Computed values

1. a-Te-Sb-As (17 at.% Sb and 13 at.% As, balance Te): r2SCAN with HSE06's shift (remark: a learned potential made the glass) refractive index at 1550 nm 4.948
2. a-Te-Ga-Ge (7 at.% Ga and 5 at.% Ge, balance Te): r2SCAN with HSE06's shift (remark: a learned potential made the glass) refractive index at 1550 nm 4.616
3. amorphous Sb42Te58: r2SCAN with HSE06's shift (remark: a learned potential made the glass) refractive index at 1550 nm 4.923
4. a-Se-Te-Ge (23 at.% Te and 11 at.% Ge, balance Se): r2SCAN with HSE06's shift (remark: a learned potential made the glass) refractive index at 1550 nm 3.110
5. a-Te-Si (33 at.% Si, balance Te): r2SCAN with HSE06's shift (remark: a learned potential made the glass) refractive index at 1550 nm 2.893
6. a-Te-Se-Ge-Sb (24 at.% Se, 22 at.% Ge and 9 at.% Sb, balance Te): r2SCAN with HSE06's shift (remark: a learned potential made the glass) refractive index at 1550 nm 3.828
7. a-Ge-Se-Te (38 at.% Se and 18 at.% Te, balance Ge): r2SCAN with HSE06's shift (remark: a learned potential made the glass) refractive index at 1550 nm 3.578
8. a-Te-Se-Ge (33 at.% Se and 5 at.% Ge, balance Te): r2SCAN with HSE06's shift (remark: a learned potential made the glass) refractive index at 1550 nm 4.231
9. a-Te-Sb (46 at.% Sb, balance Te): r2SCAN with HSE06's shift (remark: a learned potential made the glass) refractive index at 1550 nm 5.329
10. a-S-Te-As (45 at.% Te and 5 at.% As, balance S): r2SCAN with HSE06's shift (remark: a learned potential made the glass) refractive index at 1550 nm 3.966
11. a-Te-S-Ge (16 at.% S and 7 at.% Ge, balance Te): r2SCAN with HSE06's shift (remark: a learned potential made the glass) refractive index at 1550 nm 4.360
12. a-Se-Ge-Te (33 at.% Ge and 20 at.% Te, balance Se): r2SCAN with HSE06's shift (remark: a learned potential made the glass) refractive index at 1550 nm 2.860